Simulation summary

PET-OMAD-S (machine-learned potential) gives HfRhAs in Pnma a bulk modulus of 185 GPa.
r²SCAN predicts that Li₂CaAg₂As₂ in R-3m has a density of states within about 0.2 eV of the Fermi level of 0.072 states/eV per atom.